Computed values

| compound | case | functional | remark | result |
|---|---|---|---|---|
| one added water molecule (whole or as two hydroxyls) in amorphous In-Ga-Zn oxide (In:Ga:Zn = 5:1:6) | mean over sites beside voids, Fermi level at the conduction band minimum, against water vapour | r2SCAN | a learned potential made the glass; not checked against measurements, and a related check on crystals missed; without dispersion | formation energy (charge 0, as two hydroxyls) -1.17 eV; formation energy (charge 0, as a whole molecule) -0.69 eV |
| H(ads) on Rh(211) precovered with C5H5 at 2.2 groups/nm² | 1.78 nm² cell | rev-vdW-DF2 | this method missed its lab check on clean surfaces | formation energy (against H2(g)) -0.49 eV |
| interstitial O in amorphous In-Ga-Zn oxide (In:Ga:Zn = 1:1:4) | mean over sites, Fermi level at the conduction band minimum, against ½O2 | HSE06 (relaxed in HSE06) | a learned potential made the glass; not checked against measurements, and a related check on crystals missed | formation energy (charge 0) 0.93 eV; formation energy (charge -1) 0.23 eV; formation energy (charge -2) -1.21 eV |
| CH₂CHCHCHO on Ir(211) | - | optB88-vdW//rev-vdW-DF2 | the same calculation in rev-vdW-DF2 missed its lab check | formation energy (against CH4(g), H2O(g) and H2(g)) 2.12 eV |
| Ti(CH3)Cl adsorbed on Al-terminated γ-TiAl(110) | - | rev-vdW-DF2 | this method missed its lab check | formation energy (against Ti(s), CH4(g), HCl(g) and H2(g)) -1.79 eV |
| CoCp adsorbed on Si-terminated CoSi2(111) | - | optB88-vdW//rev-vdW-DF2 | the same calculation in rev-vdW-DF2 missed its lab check | formation energy (against Co(s), CH4(g) and H2(g)) 4.16 eV |
| SiFCH3 adsorbed on Si-terminated MnP-type RhSi(011) (axes b < a < c) | - | optB88-vdW//rev-vdW-DF2 | the same calculation in rev-vdW-DF2 missed its lab check | formation energy (against CH4(g), SiH4(g), HF(g) and H2(g)) -2.15 eV |
| fluorine incorporated in place of oxygen in an amorphous Ga-Zn-O network (Ga-to-Zn ratio of 1 to 5) | at an O site originally bonded to Ga at 1.87 Å, Zn at 2.02 Å, Zn at 2.03 Å, Zn at 2.12 Å, Fermi level at the conduction band minimum, against ½F2 and ½O2 | DD-PBE0 | a learned potential made the glass; not checked against measurements; one site in one model; the ion has left its site, so it's more like an interstitial near a neutral vacancy | formation energy (charge -1) -0.12 eV |
| F_i in a-InGaZnO₄ | at a site where it rests at charge -1 as a fluoride ion, with F bonded to Ga at 1.99 Å, Zn at 2.32 Å, Fermi level at the conduction band minimum, against ½F2 | DD-PBE0 | a learned potential made the glass; not checked against measurements; one site in one model | formation energy (charge -1) -3.67 eV |
| SiBr₃ on Mo(321) | - | r2SCAN+rVV10//rev-vdW-DF2 | the same calculation in rev-vdW-DF2 missed its lab check; some starts fell apart, so it may be short-lived | formation energy (against HBr(g), SiH4(g) and H2(g)) -4.36 eV |
| Ru(CH₃C(CH₂)CH₃)Cl₃ adsorbed on a (100)-oriented, aluminum-terminated RuAl substrate | - | RPBE//rev-vdW-DF2 | the same calculation in rev-vdW-DF2 missed its lab check | formation energy (against Ru(s), CH4(g), HCl(g) and H2(g)) 0.64 eV |
| F_O in amorphous In-Ga-Zn-O (In:Ga:Zn = 2:1:3) | at an O site originally bonded to Zn at 1.85 Å, Zn at 2.10 Å, In at 2.15 Å, Fermi level at the conduction band minimum, against ½F2 and ½O2 | HSE06 | a learned potential made the glass; not checked against measurements; one site in one model | formation energy (charge +1) -1.94 eV |
| adsorbed SiF₂I on Ni/Si-terminated NiSi(111) | - | optB88-vdW//rev-vdW-DF2 | the same calculation in rev-vdW-DF2 missed its lab check | formation energy (against HF(g), SiH4(g), HI(g) and H2(g)) -4.45 eV |
| fluorine incorporated in place of oxygen in an amorphous In-Zn-O network (In-to-Zn ratio of 1 to 2) | at an O site originally bonded to Zn at 1.95 Å, Zn at 1.98 Å, In at 2.17 Å, In at 2.28 Å, Fermi level at the conduction band minimum, against ½F2 and ½O2 | r2SCAN | a learned potential made the glass; not checked against measurements; one site in one model; in a larger cell the conduction band may take its electrons | formation energy (charge -1) 0.79 eV |
| CH₃CH₂CH₂CH₂ on (010)-oriented ScSi with a mixed Sc/Si terminating layer (crystal axes chosen so that c < a < b) | - | optB88-vdW//rev-vdW-DF2 | the same calculation in rev-vdW-DF2 missed its lab check | formation energy (against CH4(g) and H2(g)) 1.69 eV |
| cyclo[C(CH2CH3)(SiI2)CHCHCHCH] adsorbed on Si-terminated IrSi(011) (axes b < a < c) | - | rev-vdW-DF2 | this method missed its lab check | formation energy (against CH4(g), SiH4(g), HI(g) and H2(g)) 2.23 eV |
| nitrogen vacancy near the Al₂O₃/Al₀.₂₅Ga₀.₇₅N(0001) interface | 4.0 Å into the Al0.25Ga0.75N from interface 1, the Ga face, (0001), of Al0.25Ga0.75N against Al2O3, at a site bonded to 2 Al + 2 Ga, Fermi level at the VBM of Al0.25Ga0.75N, against N2 molecules | HISS | one site in one model; not checked against measurements | formation energy (charge +3) -0.42 eV; formation energy (charge +2) 0.62 eV; formation energy (charge +1) 1.67 eV; formation energy (charge 0) 5.53 eV; formation energy (charge -1) 9.65 eV |
| Mo(HCl)(NH₂) adsorbed on the Mo/N-terminated (001) surface of β-Mo₂N | - | rev-vdW-DF2 | this method missed its lab check; some starts fell apart, so it may be short-lived | formation energy (against Mo(s), HCl(g), NH3(g) and H2(g)) 0.03 eV |
| interstitial H atom close to the interface of amorphous HfO₂ with single-layer WSe₂ | 0.3 Å into the monolayer WSe2 from interface 1, bonded to 1 O at charge +1, bonded to 1 Hf at charge -1, Fermi level at the VBM of monolayer WSe2, against H2 molecules | HSE06+D3(BJ) | one site in one model; its depth differs with its charge; not checked against measurements | formation energy (charge +1) -0.93 eV; formation energy (charge -1) 1.77 eV |
| Cl_O in amorphous In-Ga-Zn-O (In:Ga:Zn = 4:1:1) | at an O site originally bonded to Zn at 1.96 Å, In at 2.09 Å, In at 2.14 Å, In at 2.20 Å, Fermi level at the conduction band minimum, against ½Cl2 and ½O2 | r2SCAN | a learned potential made the glass; not checked against measurements; one site in one model; includes a lasting rearrangement of the glass | formation energy (charge +1) 1.54 eV |
| H_i near the a-Al₂O₃/a-InGaZnO₄ interface | 4.5 Å into the amorphous InGaZnO4 from interface 1, bonded to 1 O at charge +1, bonded to 1 Ga at charge -1, Fermi level at the VBM of amorphous InGaZnO4, against H2 molecules | r2SCAN | one site in one model; its depth differs with its charge; not checked against measurements | formation energy (charge +1) -2.31 eV |
| F at an interstitial site in amorphous In-Ga-Zn oxide (In:Ga:Zn = 2:1:2 at. ratio) | at a site where it rests at charge -1 as a fluoride ion, with F bonded to Zn at 1.91 Å, Zn at 2.21 Å, In at 2.40 Å, Fermi level at the conduction band minimum, against ½F2 | HSE06 (relaxed in HSE06) | a learned potential made the glass; not checked against measurements; one site in one model | formation energy (charge -1) -3.12 eV |
| fluorine incorporated in place of oxygen in an amorphous In-Ga-O network (In-to-Ga ratio of 2 to 1) | at an O site originally bonded to Ga at 1.85 Å, In at 2.17 Å, In at 2.18 Å, Ga at 2.23 Å, Fermi level at the conduction band minimum, against ½F2 and ½O2 | HISS | a learned potential made the glass; not checked against measurements; one site in one model | formation energy (charge +1) -0.40 eV; formation energy (charge -1) 0.86 eV |
| near-interfacial oxygen vacancy in the SiO₂/Si(111) system | 2.2 Å into the amorphous SiO2 from interface 2, at a site bonded to 2 Si, Fermi level at the VBM of Si, against O2 molecules | HISS | one site in one model; not checked against measurements | formation energy (charge 0) 5.56 eV |
| Al(acac) adsorbed on Ni(111) | acac: acetylacetonate | RPBE//rev-vdW-DF2 | the same calculation in rev-vdW-DF2 missed its lab check | formation energy (against Al(s), CH4(g), H2O(g) and H2(g)) 4.02 eV |
| cyclo-CCHCH₂CH(O)CHCH adsorbed on Ru(101̄5) | - | r2SCAN+rVV10//rev-vdW-DF2 | the same calculation in rev-vdW-DF2 missed its lab check | formation energy (against H2O(g), CH4(g) and H2(g)) 5.46 eV |
| adsorbed CH₃CH(CH₂)CH₃ on Al/Rh-terminated RhAl(110) | - | rev-vdW-DF2 | this method missed its lab check | formation energy (against CH4(g) and H2(g)) 2.28 eV |
| F interstitial in amorphous In-Ga-O (In:Ga = 1:1) | at a site where it rests at charge -1 as a fluoride ion, with F bonded to In at 2.17 Å, In at 2.24 Å, In at 2.33 Å, Fermi level at the conduction band minimum, against ½F2 | DD-PBE0 | a learned potential made the glass; not checked against measurements; one site in one model | formation energy (charge -1) -3.22 eV |
| interstitial F in amorphous In-Ga-Zn oxide (In:Ga:Zn = 1:3:2) | at a site where it rests at charge -1 as a fluoride ion, with F bonded to Ga at 2.04 Å, In at 2.24 Å, Fermi level at the conduction band minimum, against ½F2 | HISS | a learned potential made the glass; not checked against measurements; one site in one model | formation energy (charge -1) -4.14 eV |
| CH3CH2CH adsorbed on Si-terminated TiSi(210) (axes b < c < a) | - | optB88-vdW//rev-vdW-DF2 | the same calculation in rev-vdW-DF2 missed its lab check | formation energy (against CH4(g) and H2(g)) 1.57 eV |
| Al(CH3)I adsorbed on Al-terminated θ-CuAl2(001) | - | optB88-vdW//rev-vdW-DF2 | the same calculation in rev-vdW-DF2 missed its lab check | formation energy (against Al(s), CH4(g), HI(g) and H2(g)) -1.72 eV |
| SiH adsorbed on Si-terminated hexagonal MoSi2(10-11) | - | rev-vdW-DF2 | this method missed its lab check | formation energy (against SiH4(g) and H2(g)) -0.89 eV |